## Au₂RbCs₄H [C2/m]
DFT (r2SCAN) results
interband part of Im ε(ω) at a photon energy of 3 eV: 1.2
interband part of Im ε(ω) at a photon energy of 5 eV: 2.4